DFT results

a-InGaZnO$_{4}$, O atom (bonded to 1 In and 2 Ga; 3.22 Å from the defect) at interstitial H (charge +1; as a hydroxyl; nearest metals In at 2.5 Å, In at 2.7 Å, Ga at 2.7 Å, Ga at 2.9 Å and In at 3.1 Å) by r²SCAN (remark: such values missed their lab check; a learned potential made the glass) => ¹⁷O NMR quadrupolar coupling parameter C_Q 5.52 MHz, quadrupolar asymmetry parameter η$_{Q}$ 0.66